According to r2SCAN, Rb2IrBr5 [P4/mmm] (remark: doubtful: the cells may be in different spin or electronic states, so their differences needn't come from the stated change) has a DOS within ~0.2 eV of E_F of 0.669 states/eV per atom.

According to LDA, Re3Ir [No. 221] has a DOS within ~0.2 eV of E_F of 0.731 states/eV per atom and an average band velocity magnitude at E_F of 5.614 10⁵ m/s.

At the SCAN level, V3B2 [P4/mbm] (+1.6% biaxial strain in the (001) plane) shows a DOS within ~0.2 eV of E_F of 0.380 states/eV per atom.

At the LDA+SOC level, BaAlGe [No. 187] shows a DOS within ~0.2 eV of E_F of 0.582 states/eV per atom and an average band velocity magnitude at E_F of 4.247 10⁵ m/s.

According to HSE06, Hf3SSe2Te3 [No. 156] (+1.6% (0001) biaxial strain) has a DOS within ~0.2 eV of E_F of 0.099 states/eV per atom.

At the WC level, Ru7Co [Fm-3m] (-0.8% biaxial strain in the (001) plane) shows a DOS within ~0.2 eV of E_F of 1.057 states/eV per atom.

According to HISS, CsCl-type PdAl (under uniaxial strain of -1% in the [111] direction) has a DOS within ~0.2 eV of E_F of 0.243 states/eV per atom, an average band velocity magnitude at E_F of 13.43 10⁵ m/s, an E_strain of 0.711 meV atom⁻¹ and an applied uniaxial stress (σ > 0 for tension) of -1.675 GPa.

According to r2SCAN, CuSn5Sb4 [No. 139] has a DOS within ~0.2 eV of E_F of 0.504 states/eV per atom.

At the HSE06 level, ScAlSi2 [No. 164] shows a DOS within ~0.2 eV of E_F of 0.210 states/eV per atom.

According to PBEsol, Co2In [No. 194] has a DOS within ~0.2 eV of E_F of 1.838 states/eV per atom, a spin polarization around the Fermi energy of -67.84 % and a maximum spin magnetic moment on a single atom of 1.432 μ_B.

At the LDA level, Hf2SnS4Te2 [P3m1] (-2.4% biaxial strain in the (0001) plane) shows a DOS within ~0.2 eV of E_F of 0.312 states/eV per atom.

At the HSE06 level, PdIn [Pm-3m] shows a DOS within ~0.2 eV of E_F of 0.249 states/eV per atom and an average band velocity magnitude at E_F of 14.45 10⁵ m/s.